Simulation summary

α-cristobalite SiO2(101) with 4.9 single silanols per nm², band of the antisymmetric deformation of CH3 bonded to C (8 modes per cell) at the reacting site after the step O-SiMe3* + [AlMe2(OiPr)]2 → O-Al2Me3(OiPr)2* + SiMe4 (earlier: SiMe3(NMe2) binds at O-H and loses NMe2 as HNMe2), 1.6 nm² cell / r2SCAN+rVV10 (remark: not checked against measurements; the product may have lower forms) / out-of-plane IR intensity per cell 12 km/mol